First-principles data

At the SCAN level, CaAgAs (space group P$\bar{6}$m2) shows a DOS near E$_F$ (about ±0.2 eV) of 0.197 states/eV per atom, a mean Fermi speed of 4.233 10⁵ m/s and a relative total energy (P63mc phase taken as zero) of 63.92 meV per atom. According to DFT-r2SCAN, Mo$_6$NiGa (space group Pm$\bar{3}$) has a DOS near E$_F$ (about ±0.2 eV) of 0.684 states/eV per atom. At the DFT-HSE06 level, CaIn2Bi (space group P4/mmm) shows a DOS near E$_F$ (about ±0.2 eV) of 0.394 states/eV per atom, an elastic modulus C$_{11}$ of 47.97 GPa, an elastic modulus C$_{12}$ of 37.21 GPa, an elastic modulus C$_{13}$ of 31.20 GPa, an elastic modulus C$_{33}$ of 42.19 GPa and an elastic modulus C$_{44}$ of 13.54 GPa. At the DFT-PBEsol level, Lu5Se4S (space group I4/mmm) (-1% biaxial strain in the (001) plane) shows a DOS near E$_F$ (about ±0.2 eV) of 0.369 states/eV per atom and a half-trace of the in-plane stress tensor (compression negative) of -2.151 GPa. According to DFT-PBEsol, MnFe$_3$Co$_3$Pt (space group Pmm2) (+2.4% isotropic strain within the (010) plane) has a DOS near E$_F$ (about ±0.2 eV) of 0.875 states/eV per atom, a spin polarization near the Fermi level of -8.83 %, a maximum local spin moment of 2.775 μB, a ΔE vs. the undeformed cell of 14.77 meV per atom and a half-trace of the in-plane stress tensor (compression negative) of 8.018 GPa. At the MS2 level, SiC (space group P$\bar{4}$m2) shows a DOS near E$_F$ (about ±0.2 eV) of 0.244 states/eV per atom. According to DFT (LDA), ε1-Cu$_3$Ge has a DOS near E$_F$ (about ±0.2 eV) of 0.267 states/eV per atom. According to DFT-r2SCAN, HgCd2SnS4 (space group Cmmm) has a DOS near E$_F$ (about ±0.2 eV) of 0.214 states/eV per atom. At the r2SCAN+SOC level, Zr$_3$C$_2$ (space group P4/mbm) (in the unit cell of Zr$_3$B$_2$) shows a DOS near E$_F$ (about ±0.2 eV) of 0.691 states/eV per atom. At the vdW-DF2 level, RuOCl$_2$ (space group Immm) (pressurized to 2 GPa) shows a DOS near E$_F$ (about ±0.2 eV) of 0.278 states/eV per atom and a mean Fermi speed of 6.482 10⁵ m/s. According to DFT-HSE06, Ir$_2$CoAl$_3$ (space group P4/mmm) has a DOS near E$_F$ (about ±0.2 eV) of 0.170 states/eV per atom, a spin polarization near the Fermi level of 31.35 % and a maximum local spin moment of 1.128 μB. At the DFT-r2SCAN level, D0a MoNi$_3$ (-1.2% isotropic strain within the (010) plane) shows a DOS near E$_F$ (about ±0.2 eV) of 0.813 states/eV per atom, a ΔE vs. the undeformed cell of 5.029 meV per atom and a half-trace of the in-plane stress tensor (compression negative) of -5.765 GPa. At the PBEsol+SOC level, MoCu$_3$Se$_4$ (space group P$\bar{4}$3m) shows a DOS near E$_F$ (about ±0.2 eV) of 0.854 states/eV per atom. At the DFT-PBEsol level, Pt3NiGe4 (space group Pm) shows a DOS near E$_F$ (about ±0.2 eV) of 0.303 states/eV per atom, an arithmetic mean of the Voigt and Reuss shear moduli of 63.78 GPa, a Young's modulus (Voigt–Reuss–Hill average) of 169.2 GPa, a Voigt-Reuss-Hill Poisson ratio ν$_{VRH}$ of 0.327, a speed of sound (longitudinal, polycrystalline) of 4.444 km s⁻¹ and a v$_t$ (polycrystal) of 2.254 km s⁻¹. At the SOGGA level, AlBiS (space group Cmc2$_1$) (-2% isotropic strain within the (001) plane) shows a DOS near E$_F$ (about ±0.2 eV) of 0.125 states/eV per atom and a half-trace of the in-plane stress tensor (compression negative) of -2.080 GPa. According to DFT-r2SCAN, Nb$_4$P$_5$ (space group I4/m) has a DOS near E$_F$ (about ±0.2 eV) of 0.516 states/eV per atom. At the BEEF-vdW level, LaCuZnGe$_2$ (space group I$\bar{4}$m2) (in the unit cell of SrCuZnGe$_2$) shows a DOS near E$_F$ (about ±0.2 eV) of 0.498 states/eV per atom. At the DFT-HSE06 level, CdAg$_3$ (space group P6$_3$/mmc) (-0.75% isotropic strain within the (0001) plane) shows a DOS near E$_F$ (about ±0.2 eV) of 0.190 states/eV per atom. According to DFT-PBEsol, RuPtAl2 (space group P4/mmm) has a DOS near E$_F$ (about ±0.2 eV) of 0.172 states/eV per atom, a mean Fermi speed of 7.646 10⁵ m/s, an arithmetic mean of the Voigt and Reuss shear moduli of 121.1 GPa, a Young's modulus (Voigt–Reuss–Hill average) of 306.9 GPa, an elastic modulus C$_{11}$ of 379.6 GPa and an elastic modulus C$_{12}$ of 135.6 GPa. At the DFT-HSE06 level, Ni3AgSn2Sb (space group Cm) (+3% biaxial strain in the (100) plane, other dimensions held) shows a DOS near E$_F$ (about ±0.2 eV) of 0.315 states/eV per atom, a ΔE vs. the undeformed cell of 22.14 meV per atom and a half-trace of the in-plane stress tensor (compression negative) of 6.318 GPa. At the GFN1-xTB (tight binding) level, TiPt$_2$S$_2$Se$_4$ (space group P3m1) (remark: doubtful: it relaxed to a cell whose proportions differ from the given one's by over 8%) shows a DOS near E$_F$ (about ±0.2 eV) of 1.181 states/eV per atom. At the r2SCAN+SOC level, V$_5$CuC$_2$ (space group Immm) shows a DOS near E$_F$ (about ±0.2 eV) of 0.611 states/eV per atom. According to DFT (LDA), NbRe$_2$S$_2$Se$_4$ (space group P3m1) has a DOS near E$_F$ (about ±0.2 eV) of 0.854 states/eV per atom. According to mBEEF, Ta2Ru4CoNi (space group P4/mmm) has a DOS near E$_F$ (about ±0.2 eV) of 0.889 states/eV per atom.